First-principles data

When the (001) surface of LaTa6Ru3 (P4/mmm) (another cut) is calculated with r2SCAN meta-GGA, the surface energy γ is 1.42 J/m².

We ran GGA-PBE on the (001) surface of RbIrSn4 (I4/mcm) and found that its surface energy γ is 0.23 J/m².

We ran GGA-PBE on a (001)-oriented surface of KCu₂S₂ (I4/mmm, No. 139) and found that its surface energy γ is 0.28 J/m².

We ran r2SCAN meta-GGA on the (01-12) surface of LiLa2Rh3 (R-3m) and found that its surface energy γ is 1.09 J/m².

We ran r2SCAN meta-GGA on a (0001)-oriented surface of Y₅In₃ (P6₃/mcm, No. 193) and found that its surface energy γ is 1.02 J/m².

When the (001) surface of Cs2YbI2Br2 (I4/mmm) is calculated with r2SCAN+rVV10, the surface energy γ is 0.14 J/m².

We ran r2SCAN+rVV10 on the (001) surface of matlockite-type SrClF (P4/nmm) and found that its surface energy γ is 0.34 J/m².

When the (321) surface of Ca3Ir4Ge4 (I-43m) is calculated with r2SCAN+rVV10, the surface energy γ is 1.58 J/m².

We ran r2SCAN meta-GGA on a (114)-oriented surface of BaPd₂As₂ (I4/mmm, No. 139) and found that its surface energy γ is 0.72 J/m².

We ran GGA-PBE on a (111)-oriented surface of LiPt₂Al (Fm3̄m, No. 225) and found that its surface energy γ is 1.38 J/m².

When a (101̄3)-oriented surface of Ti₂CdN (P6₃/mmc, No. 194) is calculated with r2SCAN meta-GGA, the surface energy γ is 1.88 J/m².

We ran r2SCAN+rVV10 on a (100)-oriented surface of RaAuAs (Cmcm, No. 63) and found that its surface energy γ is 0.52 J/m².